HSE06 hybrid DFT predicts that N replacing O in the Mo(110) / a-Al₂O₃ / Mo(110) stack with 6.2 O atoms per nm² in excess (5.2 angstrom from the electrode's outer atomic plane at interface no. 1, inside non-crystalline Al₂O₃, bonding partners 3 Al, 8.9×10¹³ per square centimetre) (remark: one site in one model; not checked against measurements) has a formation energy at the electrode's Fermi level (against N2 molecules and O2 molecules) of 3.87 eV.

r2SCAN meta-GGA predicts that an O vacancy in an W(110)/amorphous SiO₂/W(110) stack with 1.8 more O per nm² (1.7 angstrom from the electrode's outer atomic plane at interface no. 1, bonding partners 1 Si and 2 W, 8.8×10¹³ per square centimetre) (remark: one site in one model; not checked against measurements) has a formation energy at the electrode's Fermi level (against O2 molecules) of 3.96 eV, a scavenging energy to move this site's O into the electrode (negative if favourable) (between the electrode's inner atoms) of 4.37 eV and an energy to move this site's O to the nearer interface (negative if favourable) of -0.28 eV.

HSE06 hybrid DFT predicts that oxygen vacancy in TiN(001)/m-ZrO₂(010)/TiN(001) stack with 5.5 extra O atoms per nm² (interface #1, 9.3 Å from the electrode's outermost atomic layer, in the monoclinic phase of ZrO₂, CN = 3 (Zr), 9.2×10¹³/cm²) (remark: one site in one model; a lone defect's would differ; not checked against measurements) has a formation energy at the electrode's Fermi level (against O2 molecules) of 5.92 eV, a scavenging energy to move this site's O into the electrode (negative if favourable) (on an inner site of the electrode's N, which is pushed towards the interface or into it) of 5.00 eV, a scavenging energy to move this site's O into the electrode (negative if favourable) (in a vacancy of N that the electrode already has) of 1.47 eV and an energy to move this site's O to the nearer interface (negative if favourable) of 3.99 eV.

r2SCAN meta-GGA gives H interstitial in an amorphous Ta₂O₅ stack sandwiched between TiN(001) electrodes, with 5.2 more O atoms per nm² (separation of 2.4 Å from the electrode's top atomic plane facing interface 1, areal concentration 8.6×10¹³ cm⁻²) (remark: one site in one model; not checked against measurements) a formation energy at the electrode's Fermi level (against H2 molecules) of -0.31 eV.